With r2SCAN+D4, we obtain for a neutral S vacancy in Ag2GaAlS4 (I-4) (32-atom cell, from the pure elements) (remark: doubtful: it includes the strain energy of another functional's geometry) a defect formation enthalpy ΔHf of 2.82 eV.

Calculations on a V_Al^{×} center in AlIn2PAs2 (Cm, no. 8) (relative to the pure elements, supercell of 30 atoms) with MACE-MPA-0 (machine-learned potential) yield a defect formation enthalpy ΔHf of 2.93 eV.

Calculations on a Vac_V^{×} center in VMoS3Se (P3m1, no. 156) (relative to the pure elements, supercell of 24 atoms) with PET-OMat-S (machine-learned potential) (remark: doubtful: it includes the strain energy of another functional's geometry) yield a defect formation enthalpy ΔHf of 5.28 eV.

Calculations on a B_i^{×} center in ordered NbS0.5Se1.5 (P3m1, no. 156) (relative to the pure elements, supercell of 24 atoms) with DFT (LDA) (remark: doubtful: it includes the strain energy of another functional's geometry) yield a defect formation enthalpy ΔHf of 0.34 eV.

Calculations on a S_i^{×} center in ZrSiS (P4/nmm, no. 129) (relative to the pure elements, supercell of 24 atoms) with RPBE (remark: doubtful: it includes the strain energy of another functional's geometry) yield a defect formation enthalpy ΔHf of 5.27 eV.

Calculations on an Al_P^{×} center in Al2GaPAs2 (P3m1, no. 156) (relative to the pure elements, supercell of 24 atoms) with DFT-PBEsol yield a defect formation enthalpy ΔHf of 3.45 eV.

With DFT-PBE, we obtain for a V_N^{×} center (next to 3 Hf and 3 Ti) in HfTiCN (R3m, no. 160) (relative to the pure elements, supercell of 32 atoms) (remark: doubtful: it includes the strain energy of another functional's geometry) a defect formation enthalpy ΔHf of 2.83 eV.

Calculations on a Zr_Hf^{×} center (site 1 of 2) in ordered Hf0.75Zr0.25O2 (Pmm2, no. 25) (relative to the pure elements, supercell of 48 atoms) with DFT-PBEsol (remark: doubtful) yield a defect formation enthalpy ΔHf of 0.07 eV.

Calculations on a neutral Cu vacancy in Cu (Fm-3m) (27-atom cell, from the pure elements) with DFT-r2SCAN yield a defect formation enthalpy ΔHf of 1.06 eV. Measurements on Cu (Fm-3m) find a vacancy formation energy of 1.28 eV (monovacancy).

With SevenNet-0 (machine-learned potential), we obtain for a Sc_In^{×} center (site 3 of 3) in Sc4In3N7 (scandium indium nitride) (Cm, no. 8) (relative to the pure elements, supercell of 42 atoms) a defect formation enthalpy ΔHf of -4.39 eV.

With PET-OMat-S (machine-learned potential), we obtain for a neutral Ti-on-Cu antisite in Ti2AlCu (P4/mmm) (32-atom cell, from the pure elements) a defect formation enthalpy ΔHf of 0.84 eV.

Calculations on a V_Si^{×} center (site 2 of 2) in SnSi2C3 (P3m1, no. 156) (relative to the pure elements, supercell of 24 atoms) with DFT-PBE yield a defect formation enthalpy ΔHf of 6.25 eV.